Computed values

With r2SCAN meta-GGA, we obtain for Ba2RhPt3Ge4 [P-4m2] a permittivity at 633 nm (ε1) of -7.7 and a permittivity at 633 nm (ε2) of 13.